According to r²SCAN, a (111) slab of Mg2ZrO4 (No. 55) has an ionization potential (semilocal DFT) of 6.18 eV and an electron affinity (semilocal DFT) of 1.80 eV.
According to r2SCAN+rVV10, a (010) slab of BeGeN2 (No. 33) (against: GaN) has an ionization potential (semilocal DFT) of 6.45 eV and an electron affinity (semilocal DFT) of 2.31 eV.
According to r2SCAN+rVV10, a (0001) slab of ilmenite-type cadmium titanate (atoms: as cut, against: CdTe) has an ionization potential (semilocal DFT) of 4.34 eV and an electron affinity (semilocal DFT) of 0.86 eV.
According to r²SCAN, a (100) slab of zircon-type thorium germanate (against: GaAs) has an ionization potential (semilocal DFT) of 7.57 eV and an electron affinity (semilocal DFT) of 2.87 eV.
At the r²SCAN level, the (10-1) surface of CaAl2O4 (P21) (against: SiC) shows an ionization potential (semilocal DFT) of 7.72 eV and an electron affinity (semilocal DFT) of 2.73 eV.
According to r2SCAN+rVV10, a (100) slab of ZnGaAsS (No. 25) (remark: from the mean of two faces 0.7 eV apart) has an ionization potential (semilocal DFT) of 5.11 eV and an electron affinity (semilocal DFT) of 4.41 eV.
At the r2SCAN+D3 level, a (0001) slab of bismuth telluride (Bi2Te3) (No. 166) shows an ionization potential (semilocal DFT) of 5.16 eV and an electron affinity (semilocal DFT) of 4.44 eV. As measured, Bi2Te3 (R-3m) has an ionisation energy of 5.3 eV (photoemission threshold) and an electron affinity of 5.2 eV.
According to r2SCAN+rVV10, a (10-10) slab of Sm3TaO4Br6 (No. 176) (remark: 4f levels left out) has an ionization potential (semilocal DFT) of 7.86 eV and an electron affinity (semilocal DFT) of 4.73 eV.
At the r²SCAN level, a (01-12) slab of tricalcium aluminate (Ca3Al2O6) (No. 148) (atoms: as cut) shows an ionization potential (semilocal DFT) of 5.05 eV and an electron affinity (semilocal DFT) of 1.09 eV.
According to r2SCAN+rVV10, a (114) slab of CuGa3As2Te2 (No. 115) has an ionization potential (semilocal DFT) of 4.66 eV and an electron affinity (semilocal DFT) of 4.11 eV.
At the r²SCAN level, a (100) slab of hafnium germanate (HfGeO4) (No. 141) (atoms: as cut, against: GaAs) shows an ionization potential (semilocal DFT) of 8.49 eV and an electron affinity (semilocal DFT) of 3.39 eV.
According to r2SCAN+rVV10, a (110) slab of KAlTe2 (No. 140) (atoms: as cut) has an ionization potential (semilocal DFT) of 2.75 eV and an electron affinity (semilocal DFT) of 0.66 eV.
At the r2SCAN+rVV10 level, a (010) slab of BiScO4 (No. 65) (against: Si) shows an ionization potential (semilocal DFT) of 7.77 eV and an electron affinity (semilocal DFT) of 7.02 eV.
According to r2SCAN+rVV10, a (001) slab of Ba2SrTi2O7 (No. 139) has an ionization potential (semilocal DFT) of 3.37 eV and an electron affinity (semilocal DFT) of 1.00 eV.
According to r²SCAN, a (001) slab of NaC5H2O5N3·2H2O (No. 2) (remark: a learned potential puts a cut that couldn't be used 0.06 J/m² lower) has an ionization potential (semilocal DFT) of 6.64 eV and an electron affinity (semilocal DFT) of 4.21 eV.
At the r2SCAN+rVV10 level, the (100) surface of CsTbZnSe3 (Cmcm) (remark: 4f levels left out) shows an ionization potential (semilocal DFT) of 4.83 eV and an electron affinity (semilocal DFT) of 2.33 eV.